Calculated properties

Calculations on the Ru(0001) surface reaction step Zn(C2H5)2F(s) + RuF4(s) → Ru(C2H5)F4(s) + Zn(C2H5)F(s), with (s) denoting an adsorbed surface species with optB88-vdW//rev-vdW-DF2 (remark: the same calculation in rev-vdW-DF2 missed its lab check; only an estimate, as no saddle converged) yield an activation barrier from the separately adsorbed reactants of 0.55 eV.
With rev-vdW-DF2, we obtain for the reaction CH2CC* + O* → CHCC* + OH* on Ni(111) (remark: this method missed its lab check) an activation barrier from the separately adsorbed reactants of 1.35 eV.
Calculations on the reaction CH3NC(CH3)NCH2O* + O* → CH3NC(CH3)NCHO* + OH* on the Cu(111) surface with RPBE//rev-vdW-DF2 yield an activation barrier from the separately adsorbed reactants of 0.86 eV.
With RPBE//rev-vdW-DF2, we obtain for the reaction HI* + F* → HF* + I* on Mo(110) an activation barrier from the separately adsorbed reactants of 0.06 eV.
Calculations on the conversion of hexafluoroacetylacetonate and NH3 to hexafluoroacetylacetone (enol) and NH2 on iridium (211) (all species adsorbed) (Hhfac: hexafluoroacetylacetone (enol), hfac: hexafluoroacetylacetonate) with optB88-vdW//rev-vdW-DF2 (remark: the same calculation in rev-vdW-DF2 missed its lab check; a lower minimum lies just before the saddle) yield an activation barrier from the separately adsorbed reactants of 1.18 eV.
With r²SCAN+rVV10//rev-vdW-DF2, we obtain for the reaction Rh(acac)(CO)2* + O* → Rh(CH3C(O)CHC(CH2)O)(CO)2* + OH* on Rh(111) precovered with 5.1 O per nm² (1.57 nm² cell, acac: acetylacetonate) (remark: the same calculation in rev-vdW-DF2 missed its lab check on clean surfaces' barriers; the slab's lower magnetic state isn't used) an activation barrier from the separately adsorbed reactants of 0.98 eV.
With RPBE//rev-vdW-DF2, we obtain for the reaction Ta(CH3)3Cl* + AlH3Cl* → TaH(CH3)3Cl* + AlH2Cl* on Al-terminated Al3Ta(110) an activation barrier from the separately adsorbed reactants of 0.68 eV.
With rev-vdW-DF2, we obtain for the surface step Ti(CH3)Cl3* + H* ⟶ Ti(CH3)Cl2* + HCl* on C54-type TiSi2(111) terminated by Si (remark: this method missed its lab check) an activation barrier from the separately adsorbed reactants of 1.54 eV.
With rev-vdW-DF2, we obtain for the reaction Mo(Cp)* + H* → Mo* + CpH* on Mo/Si-terminated tetragonal MoSi2(110) (remark: this method missed its lab check; the saddle has no imaginary mode on a rigid slab; the saddle is only one stage's, and another may be higher; DFT didn't follow the whole path) an activation barrier from the separately adsorbed reactants of 2.17 eV.